First-principles data

TaS3 in C2/m, r2SCAN-optimized geometry with lattice parameters b < c < a by r2SCAN with spin–orbit coupling + Boltzmann transport with a constant mean free path (remark: the same calculation in r2SCAN missed its lab check; without dispersion, so weakly bound layers or chains may lie too far apart; the mean Hall coefficient's sign depends on the scattering that is assumed; may not be converged; so anisotropic that a polycrystal's value can lie far from the mean; numerically unsure, as it hardly conducts in one direction) -> direction-averaged ordinary low-field Hall coefficient R_H at 295 K (negative for electrons) 6.05 ×10⁻¹⁰ m³/C
Mg2Pd in Fd-3m, r2SCAN structure by LAK + Boltzmann transport with a constant relaxation time (remark: the same calculation in r2SCAN missed its lab check on Hall coefficients for a constant mean free path) -> ordinary R_H at 295 K (low-field limit, negative if electron-like) -1.78 ×10⁻¹⁰ m³/C
Ta2NiSe7 in C2/m, geometry optimized at the r²SCAN level, axis convention b < a < c by LAK + Boltzmann transport with a constant mean free path (remark: the same calculation in r2SCAN missed its lab check; without dispersion, so weakly bound layers or chains may lie too far apart; its Fermi surface is small, so slight doping could change this greatly; so anisotropic that a polycrystal's value can lie far from the mean) -> direction-averaged ordinary low-field Hall coefficient R_H at 295 K (negative for electrons) 44.6 ×10⁻¹⁰ m³/C
Co2PdTa4Se12 in C2/m, r2SCAN structure, axes b < a < c by r2SCAN with spin–orbit coupling + Boltzmann transport with a constant relaxation time (remark: the same calculation in r2SCAN missed its lab check on Hall coefficients for a constant mean free path; without dispersion, so weakly bound layers or chains may lie too far apart; its Fermi surface is small, so slight doping could change this greatly; may not be converged; so anisotropic that a polycrystal's value can lie far from the mean; numerically unsure, as it hardly conducts in one direction) -> direction-averaged ordinary low-field Hall coefficient R_H at 295 K (negative for electrons) -224 ×10⁻¹⁰ m³/C